Calculated properties

GGA-PBE predicts that Hg2SSe [R3m] (lattice fixed to that of Cd2SSe) (remark: without LO-TO splitting) has a highest-frequency Γ mode without LO–TO splitting of 236 cm⁻¹.